N diffusion along the coincidence-site-lattice interface between Ir(111) and Al-terminated α-Al2O3(0001), 3:1 heterointerface supercell, azimuthal angle 30°, misfit strain of -1.1% and -1.1% accommodated in Al2O3 by DFT-r2SCAN (remark: this method missed its lab check; an idealized interface; the cell's two interfaces act on each other across the thin layer) => energy of the substitutional N above the most stable state of N there 0.89 eV, energy of the interstitial N above the most stable state of N there 0.00 eV
wurtzite Al0.67Sc0.33N(0001) film sandwiched between Ti-terminated TiN(111) electrodes under short-circuit conditions, 8 cation planes thick, ordered alloy with zigzag chains of the rarer cation, rock-salt TiN strained to fit the film, single domain, with 1/3 O added for each outermost cation at its top interface, polarized toward the top interface, at the interface that the polarization points toward by r2SCAN+rVV10 (remark: not checked against measurements; the electrode is strained by up to 5.6%) => areal density of contacts from the film's Al to the electrode's Ti 10.9 per nm², shortest length of contacts from the film's Al to the electrode's Ti 3.22 Å, mean length of contacts from the film's Al to the electrode's Ti 3.22 Å
dinickel silicide in Pnma, #62, cadmium diffusing by the vacancy mechanism, substitutional on the Ni site, paired with a Ni vacancy, b < a < c setting, chemical potentials limited by the elemental phases or spontaneous vacancy formation, competing compounds neglected by optB86b-vdW on r2SCAN geometries (remark: the same calculation in r2SCAN missed its lab check; diffusion in real samples may be far faster) => activation energy of diffusion with equilibrium vacancies (Ni-rich) 2.16 eV, activation energy of diffusion with equilibrium vacancies (Si-rich) 1.36 eV
the product complex of the gas-phase ligand exchange AlF3 + In(CH3)3 → Al(CH3)F2 + In(CH3)2F, singlet by ωB97M-V//ωB97X-D3(BJ) (remark: not checked against measurements) => enthalpy at 298 K relative to the separated reactants -177.6 kJ/mol
gaseous FeCp(CO)2, name: dicarbonyl(cyclopentadienyl)iron by binary-encounter-Bethe (BEB) theory on G0W0 levels//ωB97X-D3(BJ) (remark: not checked against measurements) => peak total electron-impact ionization cross section 21.6 Å², electron energy at the peak of the ionization cross section 86 eV
second intermediate in the aqueous oxidation of the Si-Sb bond of SiH2(OH)-SbH2 (a cluster model of antimony-doped silicon) by H2O2 with F⁻, 3 further explicit waters, etchant at 1 mol/L, its parts already together, multistep oxidation; at this point: with the bond broken and a new group on the center by B3LYP-D4/C-PCM => Si-Sb distance (bond to the leaving group) 4.092 Å
C diffusion along the Σ19 (331)[1-10] symmetric tilt grain boundary in fcc Cu by RPBE (remark: the same calculation in r2SCAN missed its lab check) => energy of the substitutional C above the most stable state of C there 1.00 eV, energy of the interstitial C above the most stable state of C there 0.00 eV
a free-standing (101) film of 6 cation layers cut from anatase (I41/amd) TiO2, 2×1 cell, bare, doped with 1 N for O and 1 F for O per 39 Å² cell, dopants in the outermost cation layer by one-shot HSE06 on r2SCAN+rVV10 orbitals and geometries (remark: not checked against measurements; the k-mesh can miss a band edge) => ionisation energy (face near the dopants) 7.89 eV, ionisation energy (far face) 7.98 eV
α-quartz germanium dioxide in P3_121, #152, aluminum atom occupying a germanium lattice site (Al_Ge), total spin moment of 2 μB in the +1 charge state and 1 μB in the 0 charge state, with a metastable structure in the 0 charge state by DFT-HSE06 (remark: the carrier changes its orbital on the way; such barriers missed their lab check, and real ones can be far lower) => classical capture barrier from the configuration-coordinate curves (hole capture at charge 0) 0.03 eV, Marcus capture barrier (hole capture at charge 0) 0.05 eV
ZrSiO4 in I41/amd, Ga on Si's site by DFT-HSE06 => distance from the Ga atom to its nearest neighbour, O (charge +1) 1.73 Å, displacement of the Ga atom from the lattice site (charge +1) 0.28 Å, distance from the Ga atom to its nearest neighbour, O (charge 0) 1.76 Å, displacement of the Ga atom from the lattice site (charge 0) 0.20 Å, distance from the Ga atom to its nearest neighbour, O (charge -1) 1.80 Å, displacement of the Ga atom from the lattice site (charge -1) 0.00 Å
hafnium diboride in P6/mmm, #191, iridium atom occupying a hafnium lattice site (Ir_Hf), chemical potentials bounded by the elemental phases or spontaneous vacancy formation, competing compounds not considered by DFT-r2SCAN (remark: not checked against measurements; may not be converged with the cell's size) => solution energy (Hf-rich, Ir from bulk Ir) 5.61 eV, solution energy (B-rich, Ir from bulk Ir) 2.40 eV
amorphous indium-zinc oxide (5:1 In:Zn), O atom (bonded to 3 In and 1 Zn; 2.63 Å from the defect) at an O vacancy with one H 3.4 Å away (charge -1; as H on metal; the missing O was bonded to 3 In and 1 Zn; the metals nearest to the vacant site are In at 1.7 Å, In at 2.0 Å, In at 2.4 Å, In at 2.5 Å and Zn at 3.7 Å) by DFT-r2SCAN (remark: not checked against measurements; a learned potential made the glass; the structure isn't a minimum in HSE06; it may ionize in a larger cell; metals trap two of the electrons, and in HSE06 such forms are almost never as stable as charge +1; without the cell's charged background, about 0.2 eV higher per unit of positive charge; with the core hole its sign may differ) => initial-state O 1s binding-energy shift (relative to its element's mean in the defect-free film) 0.28 eV, initial-state O 1s binding-energy shift (relative to the same atom without the defect) 0.13 eV